First-principles data

| crystal | space group | functional | shear modulus [GPa] | Young's modulus E [GPa] |
|---|---|---|---|---|
| Mg7Tl5 | Cmmm | r2SCAN meta-GGA | 7 | 20 |
| Mn2Co3Al | P-3m1 | r2SCAN meta-GGA | 117 | 294 |
| Pd4AlSb | Pnma | r2SCAN meta-GGA | 36 | 99 |
| KNdTe4 | P4/nbm | r2SCAN+rVV10 | 19 | 47 |
| Na2Ba2FeTi3Si4O18 | P1 | r2SCAN+U | 53 | 135 |
| LiNi2Sn | Fm-3m | r2SCAN meta-GGA | 31 | 86 |
| Ta4N5 | I4/m | DFT (PBEsol) | 186 | 466 |
| Li2BaSnS4 | I-42m | r2SCAN meta-GGA | 21 | 53 |